crystal  symmetry  case  theory  result
Sn2Si7C  R3m  -  DFT-HSE06  DOS within ~0.4 eV of E_F 0.070 states/eV per atom
Fe2SSe  P4mm  Br substituting for S, 1 in 8  DFT-r2SCAN  DOS within ~0.4 eV of E_F 0.502 states/eV per atom; spin polarization near the Fermi level -6.12 %; total magnetic moment per cell 56.8 μB; highest spin moment of any atom 3.326 μB